Simulation summary

* ordered Hf0.5Zr0.5O2 (#7), Hf-site La complexed with O-site F, polar orthorhombic phase, Hf and Zr in alternate (001) planes, charge +1, spin 1/2, on the O site with 1 Hf and 2 Zr at a mean 2.11 Å, about C1 symmetry, nucleus: Zr with 7 O at 2.01 to 2.35 Å, 2.11 Å from the atom with the most spin: PBEsol on HSE06 geometries (remark: a lower, rearranged state exists; the isotropic part lacks core polarization) axial ⁹¹Zr hyperfine coupling b (A∥ = a + 2b) 0.68 MHz
* m-O2Zr, O self-interstitial complexed with Zr-site Hf, charge +1, spin 1/2, about C1 symmetry, nucleus: Zr with 7 O at 2.07 to 2.27 Å, 3.23 Å from the atom with the most spin: DD-PBE0 on HSE06 geometries (remark: this charge is never the stable one; the isotropic part lacks core polarization) axial ⁹¹Zr hyperfine coupling b (A∥ = a + 2b) -0.39 MHz
* HfO2 (#29), Hf-site Zr complexed with Hf-site Y, charge 0, spin 1/2, about C1 symmetry, nucleus: Zr with 7 O at 2.04 to 2.25 Å, part of the defect, 4.38 Å from the atom with the most spin: hybrid DFT (HSE06) (remark: the electron may be partly the host's own; the isotropic part lacks core polarization) axial ⁹¹Zr hyperfine coupling b (A∥ = a + 2b) -0.14 MHz
* ZrSiO4 (I41/amd), Y on Zr's site next to interstitial H, charge -1, spin 1/2, about C1 symmetry, nucleus: Zr with 8 O at 2.16 to 2.35 Å and 1 H at 2.55 Å, with the most spin: r2SCAN on HSE06 geometries (remark: hardly checked against measurements for such a metal; this charge is never the stable one; the orbital term is left out, and may be large; the isotropic part lacks core polarization; in a test radical the isotropic part was over 25% off the all-electron value) axial ⁹¹Zr hyperfine coupling b (A∥ = a + 2b) 22.3 MHz